| Compound | Case | Functional | Remark | Core-level Zr 3d5/2 binding energy (from the vacuum level of the adsorbate-free surface, calibrated to one measured line) [eV] |
|---|---|---|---|---|
| OH-terminated m-ZrO2(-111) (4.5 bridging OH nm⁻²) | surface Zr atom (bonded to 6 O; 1.2 Å below the adsorbate-free surface's top heavy atom) beside the adsorbed product of the step O-H* + (O)2Zr(C5H5)(NMe2)* → (O)3Zr(C5H5)* + HNMe2 (earlier: ZrCp(NMe2)3 binds at O-H and loses NMe2 as HNMe2, then the grafted group loses NMe2 as HNMe2 to another O-H), surface coverage 0.75 nm⁻² | r2SCAN ΔSCF on r2SCAN+rVV10 geometries | its lab check passed, but had no case like this; its calibration, in a metal, may not carry over; the product may have lower forms; less sure for a transition metal in a compound | 186.67 |